First-principles data

We ran DFT (r2SCAN) on P substituting for Se (site 2 of 2) in Ca2MgSe3 [Immm] (1 in 15) and found that its unit-cell parameter a is 4.082 Å, its b-axis lattice constant is 5.839 Å, its lattice parameter c is 12.19 Å, its mean dopant–neighbour distance over the 6 closest atoms is 2.833 Å and its ΔV/V (per-atom volumes) is -0.328 %.
We ran DFT (LDA) on the Cu1 Ni1 (001) surface [C2/m, no. 12] (thickness t = 3.8 Å) and found that its workfunction is 5.4 eV.
We ran r2SCAN+D4 on the Mg2 Ra1 S3 (010) surface [Immm, no. 71] (thickness t = 7.8 Å) and found that its calculated minimum direct band gap is 2.296 eV.
We ran DFT-PBEsol on V_F⁰ in Ac1 F6 Ga1 [R-3m, no. 166] (24-atom supercell) and found that its total spin moment per cell is 1 μ_B and its largest on-site spin moment is 0.174 μ_B.
We ran DFT-PBEsol on the (010) surface of FeNiB2 [P21/m] (4.5 Å film) and found that its mean nearest-neighbour (NN) spacing is 1.926 Å, its film thickness measured between the outermost atomic centers is 2.912 Å and its minimum atomic pair distance r_min is 1.773 Å.
When the (101) surface of Sc3Cu2Al [P4/mmm] (9.2 Å film) is calculated with hybrid DFT (HSE06), the DOS within ~0.2 eV of EF is 0.734 states/eV per atom.
We ran PET-OMat-S (machine-learned potential) on MgLa2N2 [I4/mmm] and found that its lowest optical phonon frequency at Γ (imaginary shown as negative) is 93.39 cm^-1.
When a neutral Ni-on-Cu antisite in ZrNiCu4 [F-43m] (24-atom cell) is calculated with hybrid DFT (HSE06), the DOS within ~0.4 eV of EF is 0.354 states/eV per atom.